## Hf2Zr2SnS10 (space group No. 164), +1.5% (0001) biaxial strain, out-of-plane dimension fixed
PET-OMAD-S+D3(BJ) (machine-learned potential) results
strain energy per atom: 4.786 meV/atom
average in-plane stress (σ_xx + σ_yy)/2 (tensile > 0): 2.435 GPa

## ZrPCl (space group P3m1)
PBE+D3(BJ) results
atomic volume: 23 Å³ per atom

## PtVCSn (space group No. 156), at 12 GPa
TPSS results
theoretical band-gap energy: 0.0 eV

## VMoN2 (space group No. 187), under biaxial strain of -1% in the (0001) plane
MACE-MPA-0 (machine-learned potential) results
strain energy per atom: 3.588 meV/atom
average in-plane stress (σ_xx + σ_yy)/2 (tensile > 0): -6.155 GPa

## Li2Ga2SSe3 (space group P3m1)
PBE+D3(BJ) results
atomic volume: 19 Å³ per atom

## ordered Sn0.5Si0.5C (space group No. 186), under biaxial strain of -1.6% in the (0001) plane
DFT (PBE) results
remark: without LO-TO splitting
highest phonon wavenumber at q = 0 (without LO–TO splitting): 871 cm-1

## B2 AuCd (space group Pm-3m), +2.4% biaxial strain in the (001) plane
DFT (PBE) results
mean density of states in a window of roughly ±0.2 eV centred on E_F: 0.258 states/eV per atom
average electron speed at the Fermi level: 14.63 10⁵ m/s
strain energy per atom: 2.406 meV/atom
average in-plane stress (σ_xx + σ_yy)/2 (tensile > 0): 0.620 GPa

## BiSbTe3 (space group No. 156), +4.5% uniaxial deformation along [11-20], cell otherwise fixed
rev-vdW-DF2 results
strain energy per atom: 13.90 meV/atom
axial stress under uniaxial loading (tensile positive): 2.787 GPa

## LaFe3B4O12 (space group R32), +0.75% biaxial strain in the (0001) plane
HSE06 hybrid DFT results
remark: not the ground state
maximum site-projected spin moment: 4.285 μB

## Fe2GaP (space group No. 4)
DFT (PBEsol) results
minimum first-shell coordination distance d_min of Ga: 2.372 angstrom
first-shell Ga bond distance (max.): 2.832 angstrom

## Ca2PbSnO6 (space group No. 25)
WC results
remark: doubtful: the gap is so narrow that the bands may be inverted
hole eff. mass (directional harmonic avg.): 1.703 m_e

## Sb2OSe2 (space group No. 129)
PBE+D3(BJ) results
E_form: -0.6 eV atom⁻¹

## HgCr2S4 (space group No. 227), -3% uniaxial deformation along [001]
DFT (PBE) results
mean density of states in a window of roughly ±0.4 eV centred on E_F: 0.072 states/eV per atom
spin polarisation in the vicinity of the Fermi level: 36.62 %
maximum site-projected spin moment: 2.865 μB
measured: unstrained HgCr2S4 (Fd-3m): ordered moment = 2.71 μB (for Cr, 4.2 K)

## Ge2Sb2S5 (space group Cm), -1% biaxial strain in the (001) plane
r2SCAN meta-GGA results
lattice constant a: 12.16 angstrom
unit cell dimension b: 5.422 angstrom
c-axis lattice parameter: 8.574 angstrom
mass per unit volume: 4.290 g/cm³
average nearest-neighbor distance: 2.490 angstrom
minimum first-shell coordination distance d_min of S: 2.392 angstrom

## TaNb2C3 (space group No. 71), under biaxial strain of -2.4% in the (100) plane
MACE-MPA-0 (machine-learned potential) results
strain energy per atom: 27.95 meV/atom
average in-plane stress (σ_xx + σ_yy)/2 (tensile > 0): -16.95 GPa

## BaNiV2O7 (space group Pmmn)
PBE+U results
lattice constant a: 5.189 angstrom
unit cell dimension b: 11.12 angstrom
c-axis lattice parameter: 5.786 angstrom

## Ba2AgInO4 (space group No. 123)
SevenNet-0 (machine-learned potential) results
shear modulus (VRH average): 23.05 GPa
E_VRH: 62.43 GPa
C11: 126.2 GPa
C12: 40.57 GPa
C13: 39.82 GPa
C33: 150.9 GPa

## ScGe2SbS5, freestanding sheet, biaxially strained in plane by +0.5%
DFT (PBEsol) results
CBM effective mass: 2.56 m_e

## TiCu (space group No. 38), -1% uniaxial deformation along [100]
r2SCAN meta-GGA results
theoretical band-gap energy: 0.0 eV

## Ge2V2Te5 (space group P3m1)
DFT (PBEsol) results
maximum site-projected spin moment: 2.324 μB

## YLuCl6, freestanding sheet, biaxially strained in plane by +1.5%
DFT (PBEsol) results
lowest zone-centre optic mode frequency (negative when imaginary): 52.00 cm-1

## MnFeNi (space group No. 107)
DFT (PBE) results
lattice constant a: 2.501 angstrom
c-axis lattice parameter: 10.77 angstrom
mass per unit volume: 8.356 g/cm³
average nearest-neighbor distance: 2.501 angstrom

## MoSSe (space group P63mc)
GFN1-xTB (tight binding) results
remark: doubtful: it relaxed to a cell whose proportions differ from the given one's by over 8%
shear modulus (VRH average): 22.58 GPa
E_VRH: 58.78 GPa
C11: 137.3 GPa
C12: 34.77 GPa
C13: 10.26 GPa

## BiIn3Se2Te4 (space group No. 44)
revPBE results
atomic volume: 32 Å³ per atom

## K2MoCl6 (space group No. 225)
DFT (PBEsol) results
mass per unit volume: 2.825 g/cm³
average nearest-neighbor distance: 2.600 angstrom
lattice constant a: 9.689 angstrom
average distance from the Mo site to its 6 nearest neighbors: 2.364 angstrom
measured: a = 9.85 Å (K2PtCl6 type)

## SnSb (space group Fm-3m), on the lattice of SnAs
WC results
mean density of states in a window of roughly ±0.2 eV centred on E_F: 0.326 states/eV per atom
average electron speed at the Fermi level: 16.03 10⁵ m/s

## ZrPtS2Se2, sheet, -0.75% biaxial strain in its plane
r2SCAN meta-GGA results
CBM effective mass: 0.40 m_e

## Ca2TiSnO6 (space group No. 123)
DFT-LDA results
K_0: 189 GPa

## ordered InSe0.75S0.25 (space group No. 164), P-3m1 ordered phase, 0% dissimilar pairs
PBEsol+D3(BJ) results
remark: doubtful: it includes the strain energy of another functional's geometry
total energy with respect to the P3m1-ordered phase: -0.668 meV/atom

## Fe4O3S3 (space group No. 155), at 5 GPa
DFT (PBEsol) results
remark: not the ground state
magnetic moment: 0.4 Bohr magnetons per atom

## V2WMoS8 (space group No. 187), under biaxial strain of -1.5% in the (0001) plane
DFT-LDA results
remark: doubtful
strain energy per atom: 6.706 meV/atom
average in-plane stress (σ_xx + σ_yy)/2 (tensile > 0): -4.568 GPa

## ordered Sn0.5Ge0.5 (space group No. 186), at 6 GPa
DFT (PBEsol) results
mass per unit volume: 6.115 g/cm³
average nearest-neighbor distance: 2.563 angstrom
shortest Sn–X distance (X any atom): 2.563 angstrom